Relaxed structures from a DFT study of the etch step (*Ge)GeH3 → *GeH + GeH2(g) (GeH2 leaving; once the site has reacted with 2 H2) on Si0.5Ge0.5(100)-(2×1), with one H on each dimer atom

They can include metastable forms, forms that only their symmetry keeps from distorting, and reference structures, such as a clean host or a free molecule. Many lattices were held, and may come from another functional. Learned potentials proposed many of the starting structures, and made any amorphous part.

A slab (28 Ge, 26 H and 28 Si atoms), relaxed in r2SCAN+rVV10 with the first 32 atoms held:
82
Lattice="11.0667 0 0 0 11.0667 0 0 0 25" pbc="T T F"
H 3.598 0.842 6.015
H 9.121 0.841 6.005
H 4.704 1.916 6.021
H 10.257 1.954 6.036
H 0.807 3.582 6.037
H 6.372 3.599 6.016
H 1.93 4.685 6.029
H 7.483 4.721 6.046
H 9.133 6.326 6.044
H 3.584 6.371 6
H 4.724 7.489 6.036
H 10.237 7.505 6.044
H 0.831 9.102 6.049
H 6.342 9.119 6.042
H 1.928 10.234 6.016
H 7.467 10.225 6.018
Ge 2.767 0 6.959
Ge 8.3 0 6.959
Si 0 2.767 6.959
Ge 5.533 2.767 6.959
Ge 2.767 5.533 6.959
Si 8.3 5.533 6.959
Si 0 8.3 6.959
Si 5.533 8.3 6.959
Si 1.383 1.383 8.343
Ge 6.917 1.383 8.343
Si 4.15 4.15 8.343
Ge 9.683 4.15 8.343
Si 1.383 6.917 8.343
Si 6.917 6.917 8.343
Ge 4.15 9.683 8.343
Ge 9.683 9.683 8.343
Si 2.741 2.8 9.675
Si 0.036 5.518 9.707
Ge 5.526 5.541 9.729
Ge 2.751 8.281 9.744
Si 8.263 8.282 9.689
Si 5.543 11.065 9.719
Ge 11.062 0.049 9.764
Ge 8.334 2.741 9.795
Ge 4.143 1.412 11.037
Ge 9.636 6.869 11.038
Si 1.365 4.122 11.095
Si 6.932 4.168 11.067
Si 1.395 9.706 11.061
Ge 6.907 9.665 11.13
Si 9.716 1.399 11.242
Ge 4.153 6.925 11.233
Ge 5.575 2.822 12.445
Si 8.231 5.502 12.438
Ge 11.044 8.325 12.368
Si 2.767 11.063 12.365
Si 0.06 2.778 12.558
Ge 2.696 5.477 12.589
Si 5.543 8.341 12.617
Ge 8.325 11.029 12.611
Si 1.455 1.293 13.823
Si 4.081 9.781 13.838
Ge 9.662 4.206 13.875
Si 6.95 6.885 13.859
Ge 1.276 6.976 13.925
Si 9.775 9.611 13.918
Ge 6.852 1.394 13.951
Ge 4.182 4.109 13.969
Si 4.991 0.452 15.125
Si 10.517 6.047 15.15
Ge 8.791 7.789 15.136
Ge 2.26 8.871 15.117
Si 0.508 10.593 15.068
Ge 3.251 2.18 15.161
Si 5.484 5.668 15.235
Ge 8.426 2.661 15.293
H 9.452 1.655 15.844
H 4.539 6.646 15.849
H 6.204 4.991 16.346
H 5.334 0.033 16.516
H 7.795 3.364 16.499
H 10.863 5.662 16.549
H 0.183 10.989 16.469
H 2.817 2.507 16.608
H 8.377 8.164 16.577
H 2.657 8.538 16.573

A slab (28 Ge, 28 H and 28 Si atoms), relaxed in r2SCAN+rVV10 with the first 32 atoms held:
84
Lattice="11.0667 0 0 0 11.0667 0 0 0 25" pbc="T T F"
H 3.598 0.842 6.015
H 9.121 0.841 6.005
H 4.704 1.916 6.021
H 10.257 1.954 6.036
H 0.807 3.582 6.037
H 6.372 3.599 6.016
H 1.93 4.685 6.029
H 7.483 4.721 6.046
H 9.133 6.326 6.044
H 3.584 6.371 6
H 4.724 7.489 6.036
H 10.237 7.505 6.044
H 0.831 9.102 6.049
H 6.342 9.119 6.042
H 1.928 10.234 6.016
H 7.467 10.225 6.018
Ge 2.767 0 6.959
Ge 8.3 0 6.959
Si 0 2.767 6.959
Ge 5.533 2.767 6.959
Ge 2.767 5.533 6.959
Si 8.3 5.533 6.959
Si 0 8.3 6.959
Si 5.533 8.3 6.959
Si 1.383 1.383 8.343
Ge 6.917 1.383 8.343
Si 4.15 4.15 8.343
Ge 9.683 4.15 8.343
Si 1.383 6.917 8.343
Si 6.917 6.917 8.343
Ge 4.15 9.683 8.343
Ge 9.683 9.683 8.343
Si 5.542 0 9.725
Si 2.757 2.794 9.692
Si 0.046 5.512 9.703
Ge 5.525 5.53 9.731
Ge 2.751 8.279 9.742
Si 8.259 8.296 9.671
Ge 11.053 0.051 9.761
Ge 8.329 2.741 9.794
Ge 9.66 6.912 10.989
Si 1.399 9.717 11.049
Ge 4.185 1.424 11.08
Si 1.364 4.108 11.106
Si 6.945 4.174 11.076
Ge 6.899 9.656 11.126
Si 9.695 1.388 11.243
Ge 4.148 6.914 11.228
Si 2.758 0.004 12.359
Si 8.247 5.58 12.363
Ge 11.063 8.328 12.359
Ge 5.643 2.829 12.525
Si 0.038 2.76 12.558
Ge 2.704 5.461 12.597
Si 5.528 8.332 12.611
Ge 8.313 11.007 12.618
Si 1.436 1.284 13.827
Ge 9.668 4.292 13.777
Si 6.956 6.892 13.84
Si 4.029 9.738 13.813
Ge 1.267 6.956 13.919
Si 9.781 9.599 13.909
Ge 6.846 1.295 14.043
Ge 4.192 4.107 13.996
H 8.623 3.502 14.587
Si 4.911 0.387 15.103
Si 10.504 6.053 15.146
Ge 8.786 7.795 15.131
Ge 2.242 8.835 15.112
Si 0.508 10.571 15.073
Ge 3.232 2.169 15.159
Si 5.61 5.572 15.246
H 9.683 1.754 15.789
Ge 8.182 1.631 16.059
H 4.783 6.486 16.086
H 6.467 4.765 16.159
H 10.848 5.629 16.533
H 0.187 10.95 16.478
H 5.233 11.034 16.499
H 2.8 2.484 16.609
H 8.363 8.18 16.567
H 2.665 8.506 16.561
H 7.958 0.321 16.833
H 7.73 2.798 16.937

A slab (28 Ge, 28 H and 28 Si atoms), relaxed in r2SCAN+rVV10 with the first 32 atoms held:
84
Lattice="11.0667 0 0 0 11.0667 0 0 0 25" pbc="T T F"
H 3.598 0.842 6.015
H 9.121 0.841 6.005
H 4.704 1.916 6.021
H 10.257 1.954 6.036
H 0.807 3.582 6.037
H 6.372 3.599 6.016
H 1.93 4.685 6.029
H 7.483 4.721 6.046
H 9.133 6.326 6.044
H 3.584 6.371 6
H 4.724 7.489 6.036
H 10.237 7.505 6.044
H 0.831 9.102 6.049
H 6.342 9.119 6.042
H 1.928 10.234 6.016
H 7.467 10.225 6.018
Ge 2.767 0 6.959
Ge 8.3 0 6.959
Si 0 2.767 6.959
Ge 5.533 2.767 6.959
Ge 2.767 5.533 6.959
Si 8.3 5.533 6.959
Si 0 8.3 6.959
Si 5.533 8.3 6.959
Si 1.383 1.383 8.343
Ge 6.917 1.383 8.343
Si 4.15 4.15 8.343
Ge 9.683 4.15 8.343
Si 1.383 6.917 8.343
Si 6.917 6.917 8.343
Ge 4.15 9.683 8.343
Ge 9.683 9.683 8.343
Si 5.543 0 9.725
Si 2.759 2.792 9.692
Si 0.046 5.513 9.703
Ge 5.526 5.528 9.732
Ge 2.751 8.28 9.742
Si 8.258 8.298 9.672
Ge 11.053 0.05 9.762
Ge 8.331 2.74 9.794
Ge 9.66 6.914 10.988
Si 1.399 9.717 11.049
Ge 4.188 1.424 11.081
Si 1.366 4.11 11.105
Si 6.945 4.171 11.076
Ge 6.899 9.658 11.128
Si 9.696 1.389 11.244
Ge 4.149 6.913 11.228
Si 2.759 0.004 12.359
Si 8.247 5.579 12.36
Ge 11.062 8.328 12.36
Ge 5.647 2.826 12.528
Si 0.041 2.762 12.555
Ge 2.706 5.46 12.6
Si 5.528 8.331 12.611
Ge 8.313 11.008 12.62
Si 1.437 1.284 13.825
Ge 9.67 4.292 13.773
Si 6.955 6.889 13.837
Si 4.028 9.737 13.814
Ge 1.266 6.956 13.92
Si 9.779 9.599 13.909
Ge 4.194 4.103 13.997
Ge 6.847 1.292 14.05
H 8.623 3.493 14.573
Si 4.909 0.384 15.107
Si 10.502 6.052 15.145
Ge 8.783 7.793 15.129
Ge 2.239 8.837 15.113
Si 0.506 10.573 15.07
Ge 3.23 2.166 15.16
Si 5.601 5.581 15.245
H 9.681 1.752 15.792
Ge 8.179 1.654 16.067
H 4.761 6.507 16.058
H 6.448 4.792 16.183
H 10.845 5.627 16.533
H 0.187 10.953 16.476
H 5.226 11.031 16.503
H 2.79 2.481 16.608
H 8.363 8.177 16.565
H 2.659 8.51 16.563
H 7.94 0.366 16.873
H 7.74 2.847 16.915

A slab (28 Ge, 28 H and 28 Si atoms), relaxed in r2SCAN+rVV10 with the first 32 atoms held:
84
Lattice="11.0667 0 0 0 11.0667 0 0 0 25" pbc="T T F"
H 3.598 0.842 6.015
H 9.121 0.841 6.005
H 4.704 1.916 6.021
H 10.257 1.954 6.036
H 0.807 3.582 6.037
H 6.372 3.599 6.016
H 1.93 4.685 6.029
H 7.483 4.721 6.046
H 9.133 6.326 6.044
H 3.584 6.371 6
H 4.724 7.489 6.036
H 10.237 7.505 6.044
H 0.831 9.102 6.049
H 6.342 9.119 6.042
H 1.928 10.234 6.016
H 7.467 10.225 6.018
Ge 2.767 0 6.959
Ge 8.3 0 6.959
Si 0 2.767 6.959
Ge 5.533 2.767 6.959
Ge 2.767 5.533 6.959
Si 8.3 5.533 6.959
Si 0 8.3 6.959
Si 5.533 8.3 6.959
Si 1.383 1.383 8.343
Ge 6.917 1.383 8.343
Si 4.15 4.15 8.343
Ge 9.683 4.15 8.343
Si 1.383 6.917 8.343
Si 6.917 6.917 8.343
Ge 4.15 9.683 8.343
Ge 9.683 9.683 8.343
Si 2.749 2.799 9.682
Si 0.044 5.517 9.707
Ge 5.528 5.531 9.732
Ge 2.751 8.28 9.745
Si 8.262 8.29 9.679
Si 5.545 11.063 9.722
Ge 11.057 0.049 9.759
Ge 8.328 2.743 9.792
Ge 9.652 6.9 11.012
Ge 4.16 1.413 11.053
Si 1.375 4.12 11.104
Si 6.942 4.169 11.078
Si 1.389 9.709 11.054
Ge 6.905 9.658 11.133
Si 9.711 1.404 11.234
Ge 4.155 6.919 11.231
Si 8.245 5.549 12.392
Ge 11.043 8.339 12.378
Si 2.754 11.064 12.355
Ge 5.597 2.824 12.485
Si 0.054 2.773 12.551
Ge 2.709 5.474 12.605
Si 5.54 8.329 12.622
Ge 8.356 11.005 12.608
Si 1.437 1.285 13.817
Ge 9.688 4.27 13.804
Si 4.033 9.741 13.813
Si 6.963 6.881 13.857
Ge 1.27 6.97 13.922
Ge 6.766 1.217 13.967
Ge 4.191 4.103 13.997
Si 9.775 9.61 13.955
H 8.767 3.427 14.696
Si 4.874 0.385 15.145
H 7.52 2.173 15.056
Si 10.519 6.053 15.148
Ge 2.247 8.847 15.118
Si 0.514 10.587 15.086
Ge 3.213 2.177 15.163
Ge 8.79 7.786 15.154
Si 5.646 5.525 15.257
H 6.531 4.672 16.101
H 4.844 6.401 16.159
Ge 8.196 0.925 16.304
H 9.365 1.988 16.28
H 10.87 5.63 16.534
H 0.216 10.987 16.49
H 5.216 11.018 16.527
H 2.771 2.497 16.607
H 8.366 8.154 16.591
H 2.681 8.516 16.564
H 7.245 1.752 17.255

A slab (27 Ge, 26 H and 28 Si atoms), relaxed in r2SCAN+rVV10 with the first 32 atoms held:
81
Lattice="11.0667 0 0 0 11.0667 0 0 0 25" pbc="T T F"
H 3.598 0.842 6.015
H 9.121 0.841 6.006
H 4.704 1.916 6.021
H 10.257 1.954 6.036
H 0.807 3.582 6.037
H 6.372 3.599 6.017
H 1.93 4.685 6.029
H 7.483 4.721 6.046
H 9.133 6.326 6.044
H 3.584 6.371 6
H 4.724 7.488 6.036
H 10.237 7.505 6.044
H 0.831 9.102 6.049
H 6.342 9.119 6.042
H 1.928 10.234 6.017
H 7.467 10.225 6.018
Ge 2.767 0 6.959
Ge 8.3 0 6.959
Si 0 2.767 6.959
Ge 5.533 2.767 6.959
Ge 2.767 5.533 6.959
Si 8.3 5.533 6.959
Si 0 8.3 6.959
Si 5.533 8.3 6.959
Si 1.383 1.383 8.343
Ge 6.917 1.383 8.343
Si 4.15 4.15 8.343
Ge 9.683 4.15 8.343
Si 1.383 6.917 8.343
Si 6.917 6.917 8.343
Ge 4.15 9.683 8.343
Ge 9.683 9.683 8.343
Si 2.743 2.8 9.675
Si 0.041 5.517 9.706
Ge 5.531 5.534 9.732
Ge 2.753 8.279 9.742
Si 8.262 8.286 9.689
Si 5.544 11.061 9.72
Ge 11.056 0.051 9.762
Ge 8.331 2.742 9.794
Ge 4.147 1.411 11.035
Ge 9.644 6.879 11.025
Si 1.373 4.124 11.1
Si 6.937 4.166 11.075
Si 1.393 9.709 11.051
Ge 6.906 9.664 11.141
Si 9.709 1.403 11.242
Ge 4.157 6.922 11.23
Ge 5.578 2.813 12.449
Si 8.246 5.515 12.423
Ge 11.05 8.328 12.362
Si 2.764 11.058 12.356
Si 0.066 2.773 12.551
Ge 2.707 5.481 12.599
Si 5.539 8.33 12.625
Ge 8.326 11.033 12.622
Si 1.454 1.289 13.812
Ge 9.719 4.256 13.848
Si 4.051 9.756 13.829
Si 6.961 6.877 13.859
Ge 1.285 6.989 13.922
Si 9.778 9.61 13.911
Ge 6.783 1.323 13.951
Ge 4.191 4.102 13.974
H 8.875 3.385 14.799
H 7.583 2.147 14.97
Si 4.934 0.409 15.123
Ge 8.797 7.795 15.135
Ge 2.246 8.871 15.123
Si 0.499 10.601 15.066
Ge 3.238 2.175 15.158
Si 5.633 5.526 15.248
Si 10.54 6.076 15.151
H 6.507 4.681 16.111
H 4.818 6.399 16.142
H 10.887 5.678 16.546
H 0.158 11.014 16.458
H 5.291 11.061 16.511
H 2.793 2.5 16.602
H 8.378 8.177 16.573
H 2.657 8.536 16.574

A slab (27 Ge, 26 H and 28 Si atoms), relaxed in r2SCAN+rVV10 with the first 32 atoms held:
81
Lattice="11.0667 0 0 0 11.0667 0 0 0 25" pbc="T T F"
H 3.598 0.842 6.015
H 9.121 0.841 6.005
H 4.704 1.916 6.021
H 10.257 1.954 6.036
H 0.807 3.582 6.037
H 6.372 3.599 6.016
H 1.93 4.685 6.029
H 7.483 4.721 6.046
H 9.133 6.326 6.044
H 3.584 6.371 6
H 4.724 7.489 6.036
H 10.237 7.505 6.044
H 0.831 9.102 6.049
H 6.342 9.119 6.042
H 1.928 10.234 6.016
H 7.467 10.225 6.018
Ge 2.767 0 6.959
Ge 8.3 0 6.959
Si 0 2.767 6.959
Ge 5.533 2.767 6.959
Ge 2.767 5.533 6.959
Si 8.3 5.533 6.959
Si 0 8.3 6.959
Si 5.533 8.3 6.959
Si 1.383 1.383 8.343
Ge 6.917 1.383 8.343
Si 4.15 4.15 8.343
Ge 9.683 4.15 8.343
Si 1.383 6.917 8.343
Si 6.917 6.917 8.343
Ge 4.15 9.683 8.343
Ge 9.683 9.683 8.343
Si 2.743 2.8 9.673
Si 0.041 5.517 9.706
Ge 5.529 5.535 9.728
Ge 2.753 8.279 9.742
Si 8.261 8.286 9.691
Si 5.544 11.061 9.72
Ge 11.057 0.052 9.762
Ge 8.331 2.742 9.793
Ge 4.144 1.41 11.032
Ge 9.642 6.875 11.027
Si 1.375 4.125 11.098
Si 6.935 4.165 11.072
Si 1.392 9.707 11.05
Ge 6.907 9.666 11.142
Si 9.71 1.404 11.242
Ge 4.158 6.921 11.229
Ge 5.573 2.812 12.444
Si 8.242 5.511 12.425
Ge 11.048 8.327 12.361
Si 2.763 11.056 12.354
Si 0.068 2.774 12.548
Ge 2.707 5.481 12.599
Si 5.539 8.329 12.625
Ge 8.329 11.035 12.624
Si 1.453 1.287 13.81
Ge 9.721 4.255 13.847
Si 4.05 9.755 13.828
Ge 6.781 1.326 13.947
Si 6.959 6.876 13.86
Ge 1.285 6.99 13.922
Si 9.777 9.609 13.911
Ge 4.189 4.098 13.973
H 8.892 3.374 14.802
H 7.574 2.157 14.966
Si 4.935 0.409 15.121
Ge 8.795 7.794 15.135
Ge 2.245 8.872 15.122
Si 0.498 10.601 15.065
Ge 3.236 2.173 15.157
Si 5.639 5.513 15.247
Si 10.541 6.076 15.151
H 6.526 4.659 16.088
H 4.833 6.372 16.161
H 10.887 5.676 16.545
H 0.157 11.016 16.457
H 5.295 11.062 16.507
H 2.792 2.501 16.6
H 8.377 8.176 16.573
H 2.655 8.535 16.573
